DFT results

formula, system, method, remark, "reaction energy ΔE_r of the bare film with NH3, releasing H2O, per pair of charges placed on the faces (negative if exothermic) [eV]"
"freestanding (011)-oriented ZrO2 thin film 8 cation layers thick, cut from the ferroelectric orthorhombic Pca2_1 phase", "bulk P ∥ c, 1 × [substitutional N_O on the +P face, H⁺(ads) on the −P face] per 38 Å² cell", LDA on r²SCAN+rVV10 geometries, "not checked against measurements; rough, as the bare film leaves this phase", 2.092